First-principles data

Q: What does DD-PBE0 on HSE06 geometries give for the Nb_{Hf}–Sc_{Hf} complex in monoclinic HfO2 (charge +1, spin 1/2, about C1 symmetry, nucleus: O with 2 Hf at 2.15 to 2.23 Å and 1 Sc at 2.19 Å, with the most spin)?
A: The isotropic hyperfine parameter a for ¹⁷O is -41.9 MHz, the axial component of the ¹⁷O hyperfine tensor, (A∥ − A_iso)/2 is -119 MHz, the ¹⁷O CQ is -14.0 MHz and the spin density integrated over the atom's Voronoi cell is 0.798 electrons.

Task: estimate the PBEsol on HSE06 geometries result for the Nb_{Zr} defect in m-ZrO2 (charge 0, spin 1/2, about C1 symmetry, nucleus: O with 2 Zr at 2.07 to 2.08 Å and 1 Nb at 2.08 Å, 2.08 Å from the atom with the most spin).
Answer: isotropic hyperfine parameter a for ¹⁷O 2.25 MHz, axial component of the ¹⁷O hyperfine tensor, (A∥ − A_iso)/2 -1.62 MHz and spin density integrated over the atom's Voronoi cell 0.014 electrons

Q: What does HSE06 give for the Y_{Al}–V_{Al} complex in alpha-Al2O3 (charge 0, spin 1/2, about C1 symmetry, nucleus: O with 4 Al at 1.84 to 2.01 Å, 2.51 Å from the atom with the most spin) (remark: a lower, rearranged state exists)?
A: The isotropic hyperfine parameter a for ¹⁷O is -14.2 MHz, the axial component of the ¹⁷O hyperfine tensor, (A∥ − A_iso)/2 is -15.9 MHz, the ¹⁷O CQ is 1.02 MHz, the asymmetry parameter of the electric-field-gradient (EFG) tensor is 0.78, the spin density integrated over the atom's Voronoi cell is 0.088 electrons and the PAW-sphere s spin population of the atom is 0.002 electrons.